## SnCaBa(001) surface (Pnma), film 14.3 angstroms in thickness
DFT-HSE06 results
ionization energy: 2.55 eV

## CASN (P21), neutral missing Si atom (VSi), 36-atom supercell
DFT-PBEsol results
theoretical widest DOS gap near the Fermi level E_F: 2.614 eV
theoretical energy separation between the highest filled and lowest empty states: 0.025 eV
observed: undoped CaAlSiN3 (Cmc21): optical gap = 5.3 eV (powder, absorption edge, approximate, diffuse reflection)

## BaSrGe3 (Cmcm), (001) surface, 4.2 Å film
r2SCAN+SOC results
DOS within ~0.2 eV of E_F: 0.574 states/eV per atom

## GaAu2Sr (P63/mmc)
DFT-HSE06 results
DOS within ~0.4 eV of E_F: 0.386 states/eV per atom

## NbCoCuIn (F-43m), Ga substituting for Co, 1 in 8
MACE-MPA-0 (machine-learned potential) results
ΔE_sub: 0.66 eV

## WMo2S4Te2 (Cm), sheet, 2 layers
HISS+SOC results
electron affinity χ: 3.80 eV

## Pd3Ti3Ge2Si(10-10) surface (P-62m), film 17.0 angstroms in thickness
r2SCAN+D3(BJ)+SOC results
remark: doubtful: it includes the strain energy of another functional's geometry
surface energy per unit area: 2.53 J m⁻²

## Sn4In3 (I4/mmm)
DFT-r2SCAN results
DOS within ~0.4 eV of E_F: 0.473 states/eV per atom